Within SevenNet-0 (machine-learned potential), tetragonal Co6TaMg (space group P4/mmm) (remark: without LO-TO splitting) is found to have a maximum zone-center phonon frequency (no LO-TO splitting) of 338 cm-1.

Within HSE, trigonal Sn2Sc6S (space group P-3m1) (remark: doubtful: the average over energy may be far from the value at the Fermi level itself, and can even change the other way) is found to have a density of states within about 0.2 eV of the Fermi energy of 0.572 states/eV per atom.